Calculated properties

crystal & space group & system & theory & remark & result \\
\hline
SiO2(101) (α-cristobalite, 4.9 single silanols/nm²) & - & band of the rock of CH2 bonded to two C (mixed with the C-C stretch of CH2 bonded to two C; the 3rd highest in wavenumber of 5 such; one mode per cell) at the reacting site after the step O-H* + Ir(EtCp)(cod) → O-Ir(cod)* + EtCpH (cod = 1,5-cyclooctadiene), cell area 1.6 nm² & rev-vdW-DF2 & not checked against measurements; the product may have lower forms & infrared intensity (per cell, field normal to the surface) 6.5 km/mol \\
amorphous Si40O70 (SiOₓ, x = 1.75) & - & reaction Si-O + HCl → Si-Cl + H-O of one molecule with one Si-O bond, at one 1.64 Å bond picked for a low product, with the attacked Si bonded to 3 O and 1 Si, and the leaving O to 2 Si at an angle of 139° to the bond & PBE0-D3(BJ) on r²SCAN+rVV10 geometries & the same calculation in r2SCAN+rVV10 missed its lab check on reaction energies; the glass is a bond-switching model & reaction energy (from the free gas and the empty glass, negative if favourable) -0.33 eV \\
Si & - & nitrogen-gold pair (N_Si–Au_Si), spin magnetic moments of 2 and 1 μB in charge states 0 and -1, respectively & r2SCAN meta-GGA & the spin is unsure; such values missed their lab check & relaxation energy (charge 0, from the geometry of charge -1) 0.14 eV; Huang Rhys factor (charge 0, from the geometry of charge -1) 8.8; effective phonon energy (charge 0, along the 0/-1 configuration coordinate) 16 meV; effective phonon energy (charge -1, along the 0/-1 configuration coordinate) 15 meV; emission width at 0 K (hole capture at charge -1) 0.11 eV \\
vapor-phase ligand metathesis of AlF3 with SnCl4 giving AlClF2 and SnCl3F & - & - & collision-limit rate theory on CCSD(T)//ωB97X-D3(BJ) & not checked against measurements; no saddle was found, and the real rate may be far lower & log10 of an upper bound on the rate constant in cm³ molecule⁻¹ s⁻¹ (100 °C, high-pressure limit) -16.4; log10 of an upper bound on the rate constant in cm³ molecule⁻¹ s⁻¹ (200 °C, high-pressure limit) -14.6; log10 of an upper bound on the rate constant in cm³ molecule⁻¹ s⁻¹ (300 °C, high-pressure limit) -13.5; log10 of an upper bound on the rate constant in cm³ molecule⁻¹ s⁻¹ (400 °C, high-pressure limit) -12.6 \\
4H-SiC & P63mc & Mg on Si's site next to P on C's site, 4H polytype, charge +1, spin 1, on the quasi-cubic site of C and the quasi-cubic site of Si, about Cs symmetry, nucleus: C with 3 Si at 1.85 to 1.89 Å and 1 Mg at 2.11 Å, with the most spin, mean of 2 alike & r²SCAN on HSE06 geometries & - & net spin on the atom (in its Voronoi cell) 0.531 electrons \\
reaction Ru(CH2CHCHCH2)(PhEt)(g) + 9 H2(g) → Ru(s) + 7/2 C2H4(g) + 5 CH4(g) & - & PhEt: ethylbenzene & optB88-vdW//rev-vdW-DF2 & this method missed its lab check, putting depositions too far uphill & electronic reaction energy -4.92 eV; reaction free energy with each gas at 1 bar (200 °C) -3.75 eV; reaction free energy with each gas at 1 bar (300 °C) -3.75 eV; reaction free energy with each gas at 1 bar (400 °C) -3.72 eV \\
one silver atom incorporated substitutionally on the silicon sublattice of tetragonal MoSi2 at 2.3 Å below the Mo/Si-terminated (110) surface & - & - & rev-vdW-DF2 & this method missed its lab check on pure metals; reference state: run without spin, though it may be magnetic & segregation energy (from the like site 4.5 Å deep, negative if this site is favored) 0.03 eV \\
dissociation of adsorbed Si2H6 into adsorbed SiH3SiH2 and H on the Si/Ti-terminated Ti5Si3(0001) surface & - & - & rev-vdW-DF2 & the program warned about an electronic state; the barrier may be too low, as DFT didn't follow the whole path; it probably has a faster way to split & Si-H distance in the transition state (breaking bond) 1.96 Å; magnitude of the transition state's imaginary frequency (rigid slab) 375 cm-1; net Bader charge on the adsorbate in the transition state -1.03 e; zero-point correction to the forward barrier -0.04 eV \\